DFT results

Crystal	Symmetry	Case	Theory	Result	expt.
NaYBi6	P4/mmm	+2.25% uniaxial strain along [001]	LDA	cell volume per atom 28.6 Å³ per atom	-
Se	P3_121	-	GGA-PBE	theoretical bandgap 0.46 eV	band gap 1.8 eV (grey (trigonal))